Compound & Symmetry & Case & Functional & Remark & Result \\
\hline
gas-phase dissociative electron attachment e⁻ + PH(NMe2) → PH⁻ + NMe2 & - & - & ωB97M-V//ωB97X-D3(BJ) & not checked against measurements & reaction threshold energy from thermochemistry at 0 K 1.97 eV \\
gas-phase reaction SiF3N(CH3)2 → CH3NCH2 + SiHF3 & - & - & ωB97M-V//PBE0-D3(BJ) & not checked against measurements & reaction enthalpy Δ_rH at T = 298 K 170.6 kJ mol⁻¹ \\
amorphous In-Ga-Zn oxide (In:Ga:Zn = 1:1:2) & - & O atom (of a hydroxyl; neighbours Zn at 1.96 Å (which has 4 O), In at 2.13 Å (5 O); H at 0.979 Å; 0.98 Å from the defect) at interstitial H (charge +1; as a hydroxyl; nearest metals Zn at 2.3 Å, In at 2.5 Å, Zn at 2.6 Å, In at 2.7 Å and Zn at 3.2 Å), 1 eV broadening, energy scale calibrated to ZnO's measured peak & r²SCAN with half a core hole & such values missed their lab check; a learned potential made the glass & photon energy at which the O K-edge absorption cross section first reaches 0.25 Mb 533.02 eV; centroid energy of the O K-edge absorption spectrum between 528 and 548 eV 540.06 eV; energy position E_max of the only O K-edge XAS maximum 539.4 eV \\
otherwise H-covered 4H-SiC(0001) with bilayer steps & - & reaction C2H2(g) → C2H2* (addition to dangling bonds; one C atom bonds to the bare site) at a bare C atom at a step's edge, a neighbouring C bears H, 2.62 nm² cell & r²SCAN+rVV10 & - & formed C-C bond length in the final state (FS) 1.53 angstrom \\
niobium monoarsenide & I4_1md & unsupported Ø 0.8 nm nanowire with [110] axial orientation, made, 14 atoms per repeat, as Nb7As7, 300 K, current along the wire & r2SCAN & not checked against measurements; partly reconstructed from the ideal cut; another spin state competes & Sharvin conductance at a Fermi-level offset of -0.2 eV 2.88 G₀; Sharvin conductance at a Fermi-level offset of -0.1 eV 2.88 G₀; Sharvin conductance at a Fermi-level offset of +0.1 eV 2.99 G₀; Sharvin conductance at a Fermi-level offset of +0.2 eV 3.27 G₀ \\
β-Si3N4(0001) with 6.0 NH2 and 6.0 NH per nm² & - & etch step (*N)2SiF2 + H2S(g) → (*N)SiF2(SH) + *NH (H2S breaking the Si-N back bond; once the site has reacted with 1 HF; the site also has a dative bond to *NH2), 1.50 nm² cell & r²SCAN+rVV10 & - & interatomic distance between the newly bonded Si and S atoms in the product 2.28 angstrom; interatomic distance between the newly bonded N and H atoms in the product 1.01 angstrom \\
Ge(100)-(2×1), with one H on each dimer atom & - & etch step (*Ge)2(*GeH)GeH + CF2(g) → (*Ge)2GeH-CF2-*GeH (CF2 inserting into the Ge-Ge dimer bond), 1.28 nm² cell & HSE06-D3(BJ)//r²SCAN+rVV10 & its k-points omit Γ, so the gap may be too wide & calculated initial thin-slab band gap including surface states 1.74 eV; E_HOMO (slab, before reaction, vs. vacuum) -5.11 eV; vacuum-aligned LUMO level of the starting slab -3.37 eV; calculated gap between the highest occupied and lowest unoccupied levels of the thin slab at the TS, including surface states 1.50 eV; calculated E_gap (thin slab, incl. surface states, products adsorbed) 1.84 eV \\
Ga(OH)2(H2O)-AsH2 + H2O2 reaction in water (Ga–As bond oxidation, cluster model of GaAs) & - & 1 further explicit water, etchant at 1 mol/L, multistep oxidation & ωB97M-V/SMD//B3LYP-D4 & this method missed its lab check; probably too high, as this functional overestimates saddles with a long O-O bond; includes the metal's uptake of water; the metal may hold too few waters & electronic energy of the first transition state relative to the separated reactants (As-O forms, O-O breaks and 2 H transfers) 67.0 kJ/mol \\
amorphous In-Ga-Zn-O (In:Ga:Zn = 10:1:1) & - & In atom (with a share of the trapped electrons; neighbours O at 2.21, 2.22, 2.22 and 2.29 Å; nearest metal Zn at 3.04 Å; 1.96 Å from the defect) at an O vacancy (charge 0; the missing O was bonded to 3 In; nearest metals In at 2.0 Å, In at 2.1 Å, In at 2.3 Å, In at 2.9 Å and Zn at 3.2 Å) & HSE06 ΔSCF on r²SCAN geometries & not checked against measurements; a learned potential made the glass; it may ionize in a larger cell & In 3d binding energy relative to the average for indium in the defect-free film -0.17 eV \\
gas-phase reaction Be(NMe2)2 → Be(NMe2) + NMe2 & - & - & a collision-limit estimate on CCSD(T)//PBE0-D3(BJ) & not checked against measurements & log10(k∞,max/s⁻¹) at 200 °C -27.6; log10(k∞,max/s⁻¹) at 300 °C -19.3; log10(k∞,max/s⁻¹) at 400 °C -13.5 \\
amorphous In-Ga-Zn oxide (In:Ga:Zn = 3:1:1) & - & O atom (bonded to 4 In; 3.09 Å from the defect) at interstitial H (charge +1; as a hydroxyl; nearest metals In at 2.6 Å, In at 2.7 Å, In at 2.8 Å, Ga at 2.8 Å and In at 3.0 Å) & r2SCAN & such values missed their lab check; a learned potential made the glass; the sign means little, as η is near 1 & electric quadrupole coupling constant C_Q of the O-17 nucleus 0.95 MHz; η (EFG) 0.90 \\
an isolated pair of neutral Na and Zn atoms & - & lowest electronic state found, spin-unrestricted & scalar-relativistic r²SCAN & - & S² expectation value at an internuclear distance of 2.8 Å 0.76 \\
gas-phase ion-pair dissociation e⁻ + GeBrI3 → GeBrI2⁺ + I⁻ + e⁻ & - & - & PBE0-D3(BJ)//ωB97X-D3(BJ) & not checked against measurements & reaction threshold energy from thermochemistry at 0 K 7.13 eV \\
Ta(NH)Br5* → Ta(HBr)NBr4* on the N-terminated ε-TaN(10-11) surface & - & - & harmonic transition-state theory on optB88-vdW//rev-vdW-DF2 & the same calculation in rev-vdW-DF2 missed its lab check on barriers; only an estimate, as no saddle converged & log10 of the forward rate coefficient in s⁻¹ at 200 °C 3.3; log10 of the forward rate coefficient in s⁻¹ at 300 °C 5.3; log10 of the forward rate coefficient in s⁻¹ at 400 °C 6.7; log10(k_rev/s⁻¹) at 300 °C 11.3 \\
amorphous In-Ga-Zn-O (In:Ga:Zn = 1:2:1) & - & O atom (bonded to 2 Ga and 1 Zn; 3.06 Å from the defect) at an O vacancy (charge 0; the missing O was bonded to 1 In, 1 Ga and 1 Zn; nearest metals Ga at 1.6 Å, Zn at 1.8 Å, In at 2.0 Å, Zn at 3.4 Å and Ga at 3.5 Å) & HSE06 on r²SCAN geometries & such values missed their lab check; a learned potential made the glass & electric quadrupole coupling constant C_Q of the O-17 nucleus 5.36 MHz \\
amorphous In-Ga-Zn-O (In:Ga:Zn = 1:1:4) & - & In atom (bonded to 5 O; 3.93 Å from the defect) at interstitial H (charge -1; as H on metal; nearest metals Ga at 1.6 Å, Zn at 2.6 Å, Zn at 2.9 Å, Zn at 3.0 Å and Zn at 3.0 Å) & r2SCAN & such values missed their lab check, which had only other elements; a learned potential made the glass; usually not the lowest form at this charge; the sign means little, as η is near 1 & C_Q (e²qQ/h) of ¹¹⁵In 247 MHz; η (EFG) 0.92 \\
CHCHCHCHCHO(ads) → CHCHCHCCHO(ads) + H(ads) on the Ir(111) surface & - & - & harmonic transition-state theory on RPBE//rev-vdW-DF2 & - & log10 of the forward rate coefficient in s⁻¹ at 200 °C 9.0; log10 of the forward rate coefficient in s⁻¹ at 300 °C 9.8; log10 of the forward rate coefficient in s⁻¹ at 400 °C 10.4; log10 of the reverse reaction rate per site in s⁻¹ at unit coverages and 300 °C 5.7 \\
bare W(110) & - & reaction HfCp2Me2 → Hf(C5H5)2Me* + Me* (HfCp2Me2 = bis(cyclopentadienyl)dimethylhafnium), 1.13 nm² cell, gas at 10 Pa & transition-state theory on r²SCAN+rVV10 & this method missed its lab check on sticking probabilities; the adsorbed molecule has a nearly broken bond & Arrhenius activation energy at 250 °C, relative to the adsorbed state 1.98 eV; log10(A / s⁻¹) for the reaction from the adsorbed state at 250 °C 13.4; log10 of the rate constant from the adsorbed state in s⁻¹ at 250 °C -5.6; base-10 logarithm of the per-site forward rate in s⁻¹ at 250 °C, assuming no reverse reaction -5.6 \\
one added water molecule (whole or as two hydroxyls) in amorphous InGaZnO4 & - & at a site beside a void where it rests at charge 0 as two hydroxyls, with O bonded to Zn at 1.92 Å, In at 2.11 Å, Zn at 2.24 Å, and O bonded to Ga at 1.96 Å, Zn at 2.17 Å, Ga at 2.20 Å, Fermi level at the conduction band minimum, against water vapour & HSE06 & a learned potential made the glass; not checked against measurements, and a related check on crystals missed; without dispersion; one site in one model & formation energy of the defect in the 0 charge state -0.86 eV \\
an isolated pair of neutral Co and In atoms & - & lowest electronic state found, classical scattering by the repulsive part of the potential, by centre-of-mass energy & scalar-relativistic CCSD(T) & not checked against measurements; less sure, as one determinant describes the pair poorly & cross section for momentum transfer at an energy of 100 eV 4.38 Å²; cross section for momentum transfer at an energy of 300 eV 2.72 Å² \\
a bilayer of WSSe (Se-W-S from the bottom) on WSSe (S-W-Se from the bottom) in AbA BcB stacking & - & sites lettered from the bottom, anions in capitals & optB86b-vdW & not checked against measurements & energy of the valence band top measured from the vacuum level above -5.868 eV; E_C − E_vac,top -4.417 eV \\
gallium mononitride & - & iron interstitial, in its lowest form at each charge & DD-r²SCAN & not checked against measurements & minimum principal component of the elastic dipole tensor, charge state +2, Fermi level at the valence band maximum (positive for expansion) 10.6 eV; intermediate principal double-force moment of the defect (elastic dipole, positive = expansive), charge +2, Fermi level at the top of the valence band 18.1 eV; maximum eigenvalue of the elastic dipole tensor P_ij for q = +2 and E_F = E_VBM (positive = expansive) 20.0 eV \\
vitreous Nb2O5 & - & one H2 molecule, at one cell's lowest site, centred 2.62 Å from the nearest atom of the undisturbed glass, closest contact H to O 2.45 Å & r²SCAN on r²SCAN+rVV10 geometries & not checked against measurements; a learned potential made the glass & insertion energy (from the gas phase, negative when bound) -0.10 eV \\
Sc/F co-doped Hf0.5Zr0.5O2 (antipolar o-phase, Pbca, 6.25% Sc on cation sites, 3.12% F on anion sites) & - & stress-free, one quasi-random Hf15Zr15Sc2O62F2 cell & r2SCAN & not checked against measurements & shortest pseudocubic lattice parameter 5.025 angstrom; intermediate-length cell edge in the pseudocubic setting 5.085 angstrom; longest cell edge in the pseudocubic setting 5.246 angstrom \\
Cr-doped monoclinic HfO2 (P21/c) with Cr on 12.5% of cation sites and charge-compensating vacancies on 3.12% of O sites & - & stress-free, one quasi-random Hf28Cr4O62 cell & PBEsol & not checked against measurements & calculated energy band gap (counting any defect levels) 0.55 eV \\
surface reaction CCCC_ads → CCC_ads + C_ads over Mo(110) & - & - & optB88-vdW//rev-vdW-DF2 & not checked against measurements & reaction energy relative to isolated adsorbed species, without coadsorbate interactions -0.02 eV \\
clean α-Al2O3(0001) & - & O atom (bonded to C, and to Al of the surface) of intact adsorbed HCOOH, coverage 0.73 per nm² & r²SCAN ΔSCF on r²SCAN+rVV10 geometries & at best metastable, as a reacted form is lower & ΔBE_initial(O 1s) vs. substrate peak 3.48 eV \\
short-circuited Ta(110)/wurtzite AlN(0001)/Ta(110) capacitor & - & 8 cation planes thick, bcc Ta strained to fit the film, abrupt single-domain model & RPBE on r²SCAN+rVV10 geometries & the same calculation in HSE06 missed its lab check & n-type SBH (polarization away from the interface) 1.76 eV; Schottky barrier for electrons Φ_Bn (P toward the contact) 2.34 eV; E_F − E_V at the interface that the polarisation points away from 2.60 eV; hole injection barrier at the electrode to which the polarization points 2.01 eV \\
adsorbate-free Si(100)-p(2×2), buckled dimers & - & etch step SF6(g) → 3 F (each on 1 Si) + SF3 (on 1 Si) (SF6 breaking its S-F bond), 1.18 nm² cell & r²SCAN+rVV10 & not checked against measurements & adsorption energy before reaction (negative if bound) -0.26 eV; ΔE_rxn (separated reactants → product) -8.37 eV \\
calcium interstitial in amorphous SiBCN with 8% hydrogen & - & charge 0, mean over cells' lowest sites & r2SCAN & not checked against measurements; the glass is a bond-switching model; the guest binds to a flaw of the glass in some cells; the glass settled further in some cells & formation energy with μ_Ca = E(bulk Ca) -3.51 eV; E_sol vs. isolated Ca atom -5.61 eV \\
bare Cu(111) surface & - & surface Cu atom (bonded to 9 Cu, and to O of the adsorbate; 0.1 Å above the adsorbate-free surface's top heavy atom; one of 5 alike) beside reacted Ge(OMe)4 (split into C3H9GeO3 (on Cu) and CH3O (on Cu)), coverage 1.14 per nm² & PBEsol ΔSCF on r²SCAN+rVV10 geometries & its lab check passed, but had no case like this; other products may be lower & Fermi-referenced Cu 2p3/2 XPS binding energy calibrated to a single measured peak 932.46 eV; ΔE_B(Cu 2p3/2) relative to the substrate line -0.35 eV \\
[Cu(NH2OH)(H2O)3]⁺(aq) ⇌ [Cu(NH2OH)(OH)](aq) + 2 H2O + H⁺(aq) & - & ligand, in any protonation state: hydroxylamine & DLPNO-CCSD(T)/CBS//B3LYP-D4 plus ωB97M-V/SMD solvation with no outer waters and a literature proton hydration energy & the same calculation in ωB97M-V/SMD missed its lab check; the method's mean absolute error on like measurements is 4.4 log units & negative base-10 logarithm of the acid dissociation constant at 25 °C 3.3 \\